Simulation summary

With r2SCAN meta-GGA, we obtain for the (11-20) surface of Be2Al3As3Te2 (space group R3m) (remark: on (11−20), N next to Al, H to As) a r2SCAN final-state (FS) energy of NH3 split into neighbouring adsorbates of -0.94 eV and an E_TS for NH3 dissociation in r2SCAN of -0.73 eV.
Calculations on the (01-15) surface of Y2Al2Si2As (space group R-3m) with r2SCAN meta-GGA (remark: on (01−15), N next to Al, H to Si and Y) yield a r2SCAN final-state (FS) energy of NH3 split into neighbouring adsorbates of -0.72 eV.
Calculations on the (010) surface of Na2Ba9Sn3O4 (space group Cmmm) with r2SCAN meta-GGA (remark: on (010), N next to Ba and Na, H to O) yield a r2SCAN final-state (FS) energy of NH3 split into neighbouring adsorbates of -0.82 eV.
With r2SCAN meta-GGA, we obtain for the (0001) surface of scandium nickel boride Sc3Ni13B2 (space group P6/mmm, hexagonal) (remark: on the ScNi2 side of (0001), next to Ni and Sc) a r2SCAN final-state (FS) energy of NH3 split into neighbouring adsorbates of -1.87 eV.
With r2SCAN meta-GGA, we obtain for the (001) surface of barium zinc oxide Ba4Zn2O (space group P4/nmm, tetragonal) (remark: on the first side of (001), N next to Ba, H to O) a r2SCAN final-state (FS) energy of NH3 split into neighbouring adsorbates of -0.80 eV.
With r2SCAN meta-GGA, we obtain for the (0001) D019 WCo3 surface (remark: on (0001), next to Co and W) a r2SCAN final-state (FS) energy of NH3 split into neighbouring adsorbates of -1.54 eV.
Calculations on the (001) surface of barium zinc oxide Ba5Zn3O (space group P4/mmm, tetragonal) with r2SCAN meta-GGA (remark: on the BaO side of (001), N next to Ba, H to O) yield a r2SCAN final-state (FS) energy of NH3 split into neighbouring adsorbates of -0.53 eV.